Simulation summary

Q: What does DFT (r2SCAN) give for Ru2CaRbO8 (P-3m1)?
A: The mean Bader charge (Rb) is 0.90 e, the mean Bader charge (Ca) is 1.66 e, the mean Bader charge (Ru) is 2.22 e and the mean Bader charge (O) is -0.88 e.